compound	space group	system	theory	mean isomer shift against Ru metal [mm/s]
Sr2La2MgRu3O12	No. 1	Ru-99 Mossbauer data	r2SCAN meta-GGA	-0.30
NiRu2Pt	No. 25	Ru-99 Mossbauer data	r2SCAN meta-GGA	-0.04
MnRu6Ga5	No. 65	Ru-99 Mossbauer data	r2SCAN meta-GGA	-0.51
Hf5ZrRu4	No. 123	Ru-99 Mossbauer data	r2SCAN meta-GGA	-0.09
Sc2VRu5Si2	No. 127	Ru-99 Mossbauer data	r2SCAN meta-GGA	-0.21
Sm2Ru5Ga9	No. 139	Ru-99 Mossbauer data	r2SCAN meta-GGA	-0.56
Nb3VRu4	No. 123	Ru-99 Mossbauer data	r2SCAN meta-GGA	0.06
TaRu6In5	No. 65	Ru-99 Mossbauer data	r2SCAN meta-GGA	-0.65
La2Ru3IrGe4	No. 115	Ru-99 Mossbauer data	r2SCAN meta-GGA	-0.47
Y3Ru3Zn	No. 63	Ru-99 Mossbauer data	r2SCAN meta-GGA	0.19
Zr3NbRu4	No. 47	Ru-99 Mossbauer data	r2SCAN meta-GGA	-0.03
MnRu5Ga4	No. 123	Ru-99 Mossbauer data	r2SCAN meta-GGA	-0.48
Sc5Ru6Si	Immm	99Ru Mössbauer spectrum	r2SCAN meta-GGA	-0.23
Nb2VRu5	No. 55	Ru-99 Mossbauer data	r2SCAN meta-GGA	-0.02
Ru4RhAl5	No. 123	Ru-99 Mossbauer data	r2SCAN meta-GGA	-0.39
Nb5Ru6Pd	Immm	99Ru Mössbauer spectrum	r2SCAN meta-GGA	-0.04
Ta2NbRu3	No. 51	Ru-99 Mossbauer data	r2SCAN meta-GGA	0.01
WRu3Ga2	No. 123	Ru-99 Mossbauer data	r2SCAN meta-GGA	-0.39
Ti4MnRu3	No. 123	Ru-99 Mossbauer data	r2SCAN meta-GGA	0.05
YRu6As4	No. 187	Ru-99 Mossbauer data	r2SCAN meta-GGA	-0.57
La6Ru2RhPt	No. 146	Ru-99 Mossbauer data	r2SCAN meta-GGA	0.14
Nb2Ru5SnB2	P4/mbm	99Ru Mössbauer spectrum	r2SCAN meta-GGA	-0.27
Pr5Ru19P12	No. 189	Ru-99 Mossbauer data	r2SCAN meta-GGA	-0.42
V2Ru3In	No. 123	Ru-99 Mossbauer data	r2SCAN meta-GGA	-0.13